HSE06 ΔSCF gives a Si atom (bonded to 4 Si at 2.35 to 2.37 Å; 1.7 Å into the Si from the interface) in a stack of Si(111) with an overlayer of SiO2 (model 2) (remark: atoms' shifts narrowly missed their lab check; one small model of the interface; the frozen core made Si's shifts 12% too large in test molecules) a ΔBE(Si 2p) vs. the mean in the Si interior of -0.16 eV.
HSE06 ΔSCF on r2SCAN geometries gives Pd_i in elemental silicon-I (charge 0, atom: Si with 4 Si at 2.33 to 2.41 Å and 1 Pd at 2.48 Å, 2.5 Å from the defect) (remark: such values missed their lab check; one k-point can split like atoms by about 0.3 eV; the frozen core may make Si's shifts 10 to 20% too large) a ΔBE(Si 2p) vs. defect-free bulk of 0.08 eV.
PBEsol ΔSCF on HSE06 geometries predicts that a Si atom (bonded to 1 O at 1.62 Å, 2 N at 1.75 to 1.76 Å and 1 Si at 2.32 Å; 1.4 Å from the defect's centre; 2.0 Å into the amorphous SiO2 from the interface at the Si face (0001) of 4H-SiC) at an O vacancy (charge 0; 3.0 Å into the amorphous SiO2 from the interface at the Si face (0001) of 4H-SiC) in a stack of nitrided SiO2 on the polar faces of 4H-SiC (remark: atoms' shifts narrowly missed their lab check; one small model of the interface; the frozen core made Si's shifts 12% too large in test molecules; includes this model's interface dipole) has a Si 2p core-level shift (CLS) referenced to the average binding energy inside the 4H-SiC with the defect absent of 0.86 eV, a silicon 2p chemical shift excluding final-state screening, referred to the average photoemission line inside the defect-free SiC (4H polytype) of 0.29 eV and a core-hole relaxation contribution to the Si 2p chemical shift vs. the defect-free 4H-SiC interior average of 0.57 eV.